Computed values

(11-20)-oriented ilmenite NaSbO3 surface, 10.7 Å thick film / PET-OMAD-S (machine-learned potential) / E_surf: 1.06 J m⁻²
SnPbS2 (P4/mmm), (110) surface, 8.7 Å film / GGA-PBE (remark: doubtful: it includes the strain energy of another functional's geometry) / E_surf: 0.23 J m⁻²